DFT results

- Hf1 Pd1 S6 Zr1 (space group P1): MS1 (remark: doubtful: it includes the strain energy of another functional's geometry) energy of mixing ΔE_mix (reference states: Zr2PdS6 and Hf2PdS6, both in space group P-1) -1.514 meV atom⁻¹